Calculated properties

## Co(CO)3(NO) adsorbed on bare α-Al2O3(0001), coverage 0.73 per nm², intact
RPBE-D3//r2SCAN+rVV10 results
remark: not checked against measurements; a bond of the surface opens
binding energy to the surface (negative if bound): -0.70 eV

## CH3CH2OH adsorbed on Mo(110) with an Br precoverage of 5.3 nm⁻², 1.12 nm² cell
rev-vdW-DF2 results
remark: this method missed its lab check on clean surfaces; the layer rearranges into a higher form than its reference, and a lower one may exist
ΔE_ads (negative for stable adsorption): -0.76 eV
E_ads − E_ads(clean surface), positive if weaker: 0.17 eV

## Si2Cl6 on Si(100)-(2×1) with each dimer atom capped by a single H, coverage 0.85 per nm², intact
rev-vdW-DF2//r2SCAN+rVV10 results
remark: not checked against measurements
binding energy to the surface (negative if bound): -0.46 eV

## TiCl4/hydroxylated m-HfO2(-111), OH density 2.3 nm⁻² terminal and 2.3 nm⁻² bridging, coverage 0.76 per nm², intact
RPA@PBEsol//r2SCAN+rVV10 results
remark: not checked against measurements; a bond of the surface opens
binding energy to the surface (negative if bound): -2.23 eV

## adsorbed HCl on the clean p(2×2)-reconstructed Si0.5Ge0.5(100) surface with buckled dimers, coverage 0.82 per nm², intact
HSE06-D3//r2SCAN+rVV10 results
remark: the same calculation in r2SCAN+rVV10 missed its lab check; one random arrangement of the alloy; at best metastable, as a reacted form is lower in r2SCAN+rVV10
binding energy to the surface (negative if bound): -0.41 eV

## SiCl4 on a free-standing MoS2 monolayer, coverage 0.72 per nm², intact
ωB97M-V//r2SCAN+rVV10 results
remark: not checked against measurements
binding energy to the surface (negative if bound): -0.47 eV

## SiF2 on clean CoSi2(111) with a Si-Co-Si trilayer termination, coverage 0.91 per nm², intact
vdW-DF2 results
remark: not checked against measurements
binding energy to the surface (negative if bound): -1.36 eV

## Mo(CO)6 adsorbate on non-crystalline SiO2 with an areal density of 4.1 Si-CH3 groups per nm², coverage 0.69 per nm², intact
RPA+rSE@PBEsol//r2SCAN+rVV10 results
remark: not checked against measurements; one small patch, and a learned potential made the glass
binding energy to the surface (negative if bound): -0.53 eV

## SiH4 on the clean TiO2-terminated tetragonal SrTiO3(001) surface, coverage 0.83 per nm², intact
ωB97M-V//r2SCAN+rVV10 results
remark: not checked against measurements; the real surface's reconstruction is left out
binding energy to the surface (negative if bound): -1.47 eV

## H2S/m-ZrO2(-111) (clean surface), coverage 0.75 per nm², intact
RPBE-D3//r2SCAN+rVV10 results
remark: not checked against measurements; at best metastable, as a reacted form is lower in r2SCAN+rVV10
binding energy to the surface (negative if bound): -0.67 eV

## Sn(NMe2)4 adsorbed on bare Ge(100), with buckled dimers (p(2×2)), coverage 0.78 per nm², intact
RPBE-D3//r2SCAN+rVV10 results
remark: the same calculation in r2SCAN+rVV10 missed its lab check; at best metastable, as a reacted form is lower in r2SCAN+rVV10
binding energy to the surface (negative if bound): -1.81 eV

## Al(Me-amd)(CH3)2 adsorbed on Co(0001), Me-amd: N,N'-dimethylacetamidinate
rev-vdW-DF2 results
remark: this method missed its lab check
ΔE_ads (negative for stable adsorption): -1.66 eV
formation energy relative to Al(s), CH4(g), NH3(g) and H2(g): 2.93 eV

## 4-methylamino-3-penten-2-one adsorbed on bare Cu(111), coverage 1.14 per nm², intact
vdW-DF2 results
remark: the same calculation in r2SCAN+rVV10 missed its lab check
binding energy to the surface (negative if bound): -0.70 eV

## CH3CHCH2 on Ru(10-11)
rev-vdW-DF2 results
remark: this method missed its lab check
ΔE_ads (negative for stable adsorption): -1.63 eV
formation energy w.r.t. CH4(g) + H2(g): 1.20 eV

## CH3CH2CH3 on Ir(211)
optB88-vdW//rev-vdW-DF2 results
remark: the same calculation in rev-vdW-DF2 missed its lab check
ΔE_ads (negative for stable adsorption): -0.57 eV
formation energy w.r.t. CH4(g) + H2(g): 0.77 eV

## HCl adsorbed on bare NiSi(010), in the setting Pnma, whose b is the shortest axis, coverage 0.89 per nm², intact
vdW-DF2 results
remark: not checked against measurements; the thin slab distorts; the surface is metastable, as it has a lower form; at best metastable, as a reacted form is lower in r2SCAN+rVV10
binding energy to the surface (negative if bound): -0.19 eV